DFT results

Within DFT (r2SCAN), the (001) surface of WRu2 (I41/amd) (17.6 Å film) is found to have a mean distance to the nearest neighbour of 2.652 Å, a distance between the film's outermost nuclei of 15.67 Å and a shortest distance between two atoms of 2.583 Å.

The (11-20) surface of YMn2Si (R3m) (11.5 Å film) was studied in DFT (PBEsol), where its net magnetic moment equals 0.28 μB/atom.